First-principles data

GGA-PBE run on molybdenum disulfide (MoS₂), two-dimensional structure finished: E_vac − E_CBM = 4.13 eV
PBE+D3(BJ) run on titanium diselenide (TiSe₂), two-dimensional structure, 2L, parallel orientation, Se eclipsing Se finished: E_vac − E_CBM = 5.65 eV
PBE+D3 run on Sb₂SeTe₂, two-dimensional structure, 2L, parallel orientation, Te eclipsing Te (remark: doubtful) finished: E_vac − E_CBM = 4.89 eV
PBE+SOC run on molybdenum diselenide (MoSe₂), two-dimensional structure, parallel-stacked bilayer with Se in the hollow position (remark: doubtful) finished: E_vac − E_CBM = 3.85 eV
PBE+D4 run on Bi₂SSe₂, two-dimensional structure finished: E_vac − E_CBM = 4.98 eV
PBE+D3(BJ) run on indium monosulfide (InS), two-dimensional structure finished: E_vac − E_CBM = 4.51 eV
r²SCAN run on GaSe, sheet, two layers, turned 180°, Se over Ga finished: E_vac − E_CBM = 3.78 eV
PBE+D3(BJ) run on WSTe, two-dimensional structure, bilayer, one layer rotated by 180°, S at the hollow site (remark: doubtful) finished: E_vac − E_CBM = 3.02 eV
PBE+D3(BJ) run on MoSTe, sheet (remark: doubtful) finished: E_vac − E_CBM = 4.76 eV
optB88-vdW run on Ga2SeS, sheet, two layers, turned 180°, Se over Ga (remark: doubtful) finished: E_vac − E_CBM = 4.69 eV
rev-vdW-DF2 run on GeSc2Se2Te2, sheet, two layers, turned 180°, Se over Se (remark: doubtful) finished: E_vac − E_CBM = 5.36 eV
LDA run on PbHgTe₂, two-dimensional structure, parallel-stacked bilayer, Te on top of Hg finished: E_vac − E_CBM = 5.03 eV